compound  space group  system  method  remark  result
LuHf2TaO8  I-4  -  SCAN  doubtful: it includes the strain energy of another functional's geometry  formation energy -3.68 eV/atom
BaCa2PAs  P4mm  -  GGA-PBEsol  -  volume 35.3 Å³/atom
ScGaN2  P3m1  +2% (11-20) biaxial strain  PET-OMAD-S (machine-learned potential)  -  energy relative to the unstrained cell 7.927 meV/atom; mean in-plane stress, positive in tension 4.977 GPa
CrCoBr4  Cmmm  P = 2 GPa  GGA-PBEsol  -  magnetic moment 0.17 μB/atom
SnSi11  R3  on the lattice of GeSi11  GFN1-xTB (tight binding)  -  bulk modulus 92 GPa
CdZnO2  P3m1  +2% biaxial strain in the (0001) plane, other dimensions held  GGA-PBE  -  lowest optical phonon at the zone centre (negative if imaginary) 72.36 cm⁻¹
Al8As7Sb  Pm  +2% biaxial strain in (001), no Poisson relaxation  GGA-PBEsol  -  mean distance to the nearest neighbour 2.500 Å; shortest distance from Sb to its first shell of neighbours 2.625 Å; longest distance from Sb to its first shell of neighbours 2.668 Å
Y2HfNbO7  Cm  -  AM05  doubtful: it includes the strain energy of another functional's geometry  formation energy -3.33 eV/atom
GeCSi6  Cm  -  GGA-PBEsol  -  volume 17.6 Å³/atom
Fe2Ni  I4/mmm  relaxed from I4/mmm  WC  -  magnetic moment 1.87 μB/atom
Pt3In2  P63/mmc  under uniaxial strain of -2.25% in the [0001] direction, other dimensions fixed  GGA-PBEsol  -  mean distance to the nearest neighbour 2.720 Å; shortest distance from In to its first shell of neighbours 2.702 Å; longest distance from In to its first shell of neighbours 2.884 Å
Na2YS2F  Cmmm  -  HSE06@PBE  -  theoretical band gap 2.42 eV